Computed values

Task: estimate the GGA-PBEsol result for the (001) surface of rock-salt magnesium selenide (Fm-3m) (13.6 Å thin film).
Answer: ionization potential 5.30 eV

Q: What does r²SCAN give for a neutral titanium vacancy in Ti<sub>2</sub>NbAl<sub>9</sub> intermetallic (C2/m) (36-atom supercell, referenced to the pure elements)?
A: The formation energy is 2.65 eV.

Q: What does LAK give for a neutral arsenic vacancy (next to 1 Al and 3 Ga) in ordered Ga<sub>0.5</sub>Al<sub>0.5</sub>As (P3m1) (referenced to the elemental phases, 32 atoms per supercell, biaxial ε<sub>∥</sub> = +2.4% in (0001)) (remark: doubtful: it includes the strain energy of another functional's geometry)?
A: The formation energy is 3.67 eV.

Experimentally, PbCO3 (Pnma) has a = 5.19 Å (oP20, on the paper's own axes) and a density of 6.5 g/cm³ (cerussite).
Task: estimate the GGA-PBEsol result for cerussite (PbCO3) (Pnma).
Answer: lattice parameter a 6.068 angstrom, cell parameter along the b axis 5.156 angstrom, unit cell dimension c 8.479 angstrom, density 6.690 g cm⁻³, avg. NN distance r<sub>NN</sub> 1.550 angstrom and smallest interatomic separation 1.294 angstrom